Simulation summary

We ran AM05 on B2 cobalt monoaluminide and found that its cell parameter a is 2.823 Å. When CoAl (Pm-3m) is measured, a = 2.86 Å (CsCl type).
We ran r2SCAN0 on NiPS3 (nickel hexathiohypodiphosphate) (C2/m) and found that its computed Eg is 4.42 eV. Experiment gives NiPS3 (C2/m) an optical gap of 1.6 eV (monoclinic).